DFT results

Within DD-PBE0 on HSE06 geometries, an Al-for-Hf substitution (Al$_{\mathrm{Hf}}$) in polar orthorhombic hafnium oxide (space group Pca2$_{1}$) (charge 0, spin 1/2, about C1 symmetry, nucleus: Hf with 7 O at 2.04 to 2.27 Å, 3.69 Å from the atom with the most spin) (remark: a lower, rearranged state exists; the electron may be partly the host's own) is found to have a Voronoi spin population of the atom of -0.001 electrons.